Q: What does DD-RSH-CAM give for aluminum in an interstitial position in 2H-molybdenum(IV) telluride (remark: a lower state may be missing; a further charge may be stable; this method missed its lab check)?
A: The lower limit of the stable charge states is 0.00 e.

Q: What does r²SCAN with HSE06 band edges give for nickel in an interstitial position in sapphire (aluminum(III) oxide) (remark: a lower state may be missing)?
A: The lower limit of the stable charge states is -2 e.

Q: What does DD-RSH-CAM give for Co on B's site in h-BN (P63/mmc) (remark: a charge may not be stable; this method missed its lab check)?
A: The lower limit of the stable charge states is -2 e.

Q: What does r²SCAN+rVV10 with HSE06 band edges give for Sn on Zn's site in ZnTe (F-43m) (remark: a charge may not be stable; a further charge may be stable)?
A: The lower limit of the stable charge states is -2 e.

Q: What does DD-RSH-CAM give for Ru on La's site in hexagonal La2O3 (P-3m1) (remark: a further charge may be stable)?
A: The lower limit of the stable charge states is -3 e.

Task: estimate the DD-RSH-CAM result for a phosphorus-for-aluminum substitution in Al$_7$N$_8$Sc (Cm, #8) (ordered compound, not a random alloy, Wyckoff site 2a, 4 × N at d$_{avg}$ = 1.91 Å) (remark: a charge may not be stable).
Answer: lower limit of the stable charge states -4 e

Task: estimate the r²SCAN with HSE06 band edges result for a niobium-for-silicon substitution in sinoite (disilicon dinitride oxide) (remark: a charge may not be stable; the carriers may be the host's own; this method missed its lab check).
Answer: lower limit of the stable charge states -3 e

Q: What does DD-RSH-CAM give for interstitial N in monoclinic HfO2 (P21/c) (remark: a lower state may be missing; the guest may have taken a host atom's site; a further charge may be stable; this method missed its lab check)?
A: The lower limit of the stable charge states is -3 e.

Task: estimate the DD-RSH-CAM result for a boron-for-calcium substitution in cubic calcium difluoride (remark: a lower state may be missing; a further charge may be stable; this method missed its lab check).
Answer: lower limit of the stable charge states -5 e

Task: estimate the r²SCAN with HSE06 band edges result for Ru on Y's site in YAG (Y3Al5O12) (Ia-3d) (remark: a charge may not be stable; the carriers may be the host's own).
Answer: lower limit of the stable charge states -3 e

Task: estimate the DD-RSH-CAM result for a molybdenum-for-yttrium substitution in trigonal yttrium oxide fluoride (remark: a charge may not be stable; the carriers may be the host's own).
Answer: lower limit of the stable charge states -5 e

Q: What does HSE06 hybrid DFT give for an iron-for-silicon substitution in alpha-trisilicon tetranitride (substitutional on Wyckoff letter c (multiplicity 6), nitrogen coordination number 4, mean neighbour distance 1.74 Å) (remark: this method missed its lab check)?
A: The lower limit of the stable charge states is -2 e.